Computed values

CoNiSi₂P₂ in R3m, rhombohedral | DFT (LDA) | electronic density of states near the Fermi level (within about 0.2 eV) 0.413 states/eV per atom
ScIn₂N₃ in P3m1, trigonal | DFT-r2SCAN (remark: doubtful) | directional harmonic mean hole mass ⟨1/m_h*⟩⁻¹ 0.737 m0
Fe5Co4Pd in P4/mmm | DFT (LDA) | net magnetization 2.04 μ_B/atom
SnSi₃CGe₃ in Amm2, orthorhombic, under uniaxial strain of +2% in the [010] direction | PW91+SOC | electronic density of states near the Fermi level (within about 0.2 eV) 0.245 states/eV per atom
SnNiBr₄, two-dimensional (2D) nanosheet | DFT-PBEsol (remark: doubtful) | net magnetization 0.33 μ_B/atom
ordered FeGe₀.₂₅Si₀.₇₅ in R3, rhombohedral | PET-OMat-S (machine-learned potential) | lowest ω_opt(Γ) (< 0 if imaginary) 171.9 cm-1
RbLaAsCl in R3m, rhombohedral, biaxially strained by +0.5% in the (0001) plane | HSE06@PBE | calculated bandgap energy 2.65 eV
monoclinic WO3 in P21/c, +1% biaxial strain in the (001) plane | CHGNet 0.3.0 (machine-learned potential) (remark: doubtful) | strain energy 2.471 meV atom⁻¹ | average in-plane stress (tensile positive) 2.434 GPa
lithium zinc thiophosphate in I4̄, tetragonal | DFT-HSE06 | calculated E_g (direct) 4.238 eV
Co₂NiPt₂CuAl₆ in Pmm2, orthorhombic | DFT-PBEsol | volume per atom 12.7 Å³ per atom
Y₂PbSnO₆ in R3̄, rhombohedral | MACE-MPA-0 (machine-learned potential) | second-order elastic constant C44 37.24 GPa | Hill-averaged Poisson ratio 0.315 | longitudinal wave velocity of the polycrystalline aggregate 5.138 km s⁻¹ | transverse elastic wave velocity in the polycrystal 2.668 km s⁻¹ | elastic-constant Debye temperature T_D 353.1 K
Zn2SSe in Ima2 | DFT-PBE | volume per atom 21.7 Å³ per atom
Ta3Ti2C3Si2 in R3m | DFT-r2SCAN | electronic density of states near the Fermi level (within about 0.2 eV) 0.535 states/eV per atom
AuNi₃In₂ in P6̄m2, hexagonal | MACE-MPA-0 (machine-learned potential) | lowest ω_opt(Γ) (< 0 if imaginary) 55.97 cm-1
ordered Ge₀.₅Si₀.₅O₂ in P2₁/c, monoclinic, under uniaxial strain of +1.5% in the [001] direction | PET-OMAD-S (machine-learned potential) | strain energy 1.909 meV atom⁻¹ | applied uniaxial stress (σ > 0 for tension) 4.771 GPa
AgAu₂N in P4/mmm, tetragonal, biaxially strained by -0.5% in the (001) plane | DFT-PBEsol | length of lattice vector c 4.345 Å | density ρ 11.36 g cm⁻³ | mean nearest-neighbour distance 2.105 Å | maximum first-shell N–neighbour separation r_max 2.173 Å | strain component in the direction normal to (001) 0.321 %